Simulation summary

According to r²SCAN+rVV10, a metal-ferroelectric-metal stack of (001)-oriented Pca2_1 Hf$_{0.5}$Zr$_{0.5}$O$_2$ and Si-terminated CoSi$_2$(001) at zero bias (8 cation planes thick, ordered alloy, fluorite-type CoSi2 strained to fit the film, abrupt single-domain model, polarization counted from cubic fluorite, with 1/2 O added and 1/2 H added for each outermost cation at its top interface, polarized toward the top interface, at the interface that the polarization points away from) (remark: not checked against measurements; the electrode is strained by up to 5.1%; an electrode reconstructed) has an areal density of Hf(film)–Si(electrode) contacts of 11.4 per nm², a shortest distance from a film hafnium atom to an electrode silicon atom of 3.18 angstrom and a ⟨d⟩ of Hf(film)–Si(electrode) contacts of 3.30 angstrom.
At the r²SCAN+rVV10 level, a single Re atom adsorbed on a suspended 2H-MoS$_2$ monolayer (remark: the same atoms are lower as another defect; such values missed their lab check) shows a charge-state transition level (2+/+) referenced to the VBM of -0.76 eV, a charge-state transition level (2+/+) under the CBM of 2.53 eV, a (+2/+1) transition level referenced to vacuum of -6.92 eV, a charge-state transition level (+/0) referenced to the VBM of 0.55 eV, a charge-state transition level (+/0) under the CBM of 1.21 eV and a (+1/0) transition level referenced to vacuum of -5.61 eV.
At the r²SCAN level, dissolved Os in Ru (space group P63/mmc) (remark: this method missed its lab check on differences between solutes) shows an equilibrium activation energy for diffusion by the vacancy mechanism, relative to its most stable site of 5.49 eV.
At the LDA level, the tetragonal polymorph of ZrO$_2$ (P42/nmc) with 12.5% of its cation sites taken by Sc and 6.25% by Mo (stress-free, one quasi-random Zr26Sc4Mo2O64 cell) (remark: not checked against measurements) shows a mean electronic dielectric constant of 5.69.